[PET-OMat-S (machine-learned potential)] Nb3SnC in Cmcm, +3% biaxial strain in the (100) plane: strain energy E_s = 18.35 meV atom⁻¹, mean biaxial stress (tension positive) = 4.788 GPa
[PET-OMat-S (machine-learned potential)] Co₅Si₃ in Cmmm: cell volume per atom = 10.6 Å3/atom
[r2SCAN] Sn₂CdS₃ in I4/mmm, I4mm atomic arrangement: density of states within about 0.4 eV of the Fermi energy = 0.058 states/eV per atom, energy relative to the I4/mmm ordering = -0.002 meV atom⁻¹
[BEEF-vdW] MgCdSe₂ in P4/mmm: cell volume per atom = 22.9 Å3/atom